Computed values

1. CoNiCuAl [P4mm]: EAM (force field) (remark: doubtful: it relaxed to a cell whose proportions differ from the given one's by over 8%) second-order elastic constant C44 77.62 GPa, νH 0.344
2. Ta4VN5 [P-6m2], +1.6% biaxial strain in the (0001) plane: PBE density of states N(E) averaged over approximately EF ± 0.2 eV 0.078 states/eV per atom